According to WC, the (001) surface plane of zinc selenate (ZnSeO4) (space group P2/c) (9.6 Å thick) (remark: doubtful: the cells may differ in a second way, such as a distortion that only some of them made, so their differences needn't come from the stated change) has an electron affinity (EA) of 5.5 eV.
At the r2SCAN+D4 level, the (11-20) surface plane of NaBiSSe (space group R3m) (6.1 Å thick) shows an electron affinity (EA) of 3.9 eV.